DFT results

- Si2O3(OH)2·3H2O (space group P1, triclinic): r2SCAN+rVV10 ρ 1.63 g/cm^3, cohesive energy per atom 4.54 eV/atom
- LuAlN2 (space group R-3m, rhombohedral): HSEsol calculated smallest direct gap 3.39 eV, ρ 8.98 g/cm^3, energy relative to the most stable decomposition products 266 meV/atom
- Si3B2O6(BO3)2 (space group C2): DFT (PBE) volume 28.3 Å3/atom
- MnIr3Ga2 (space group P4/mmm, tetragonal): DFT (r2SCAN) largest atom-resolved magnetic moment 3.91 μ_B, magnetic polarization J 0.00 T, magnitude of the spin polarization at the Fermi level 0.0 %, energy advantage of parallel spin alignment over the best alternative arrangement -23 meV per magnetic atom
- KVF3 (space group P63/mmc, hexagonal): DFT (r2SCAN) magnetization M 0.60 μB/atom
- YNiSi2 (space group Immm, orthorhombic): DFT (r2SCAN) volume 16.2 Å3/atom
- Ca2(OH)4·3H2O (space group C2): r2SCAN+D3 magnetization M 0.00 μB/atom
- LiTiCo2 (space group Fm-3m, cubic): DFT (r2SCAN) (remark: the magnetic order is undecided) largest atom-resolved magnetic moment 0.74 μ_B, magnetic polarization J 0.00 T, magnitude of the spin polarization at the Fermi level 0.0 %, energy advantage of parallel spin alignment over the best alternative arrangement -1 meV per magnetic atom
- SrBe4O5 (space group C2): DFT (r2SCAN) ε∞ (r2SCAN) 2.94
- Sm3Hg5 (space group Cmcm, orthorhombic): DFT (r2SCAN) (remark: 4f levels left out) calculated VBM–CBM gap 0.00 eV
- Cs2SiAs2 (space group Ibam, orthorhombic): r2SCAN+rVV10 ρ 4.22 g/cm^3, energy relative to the most stable decomposition products -95 meV/atom, cohesive energy per atom 3.12 eV/atom
- Cs3CuCl5 (space group C2/c, monoclinic): r2SCAN+rVV10 calculated smallest direct gap 0.88 eV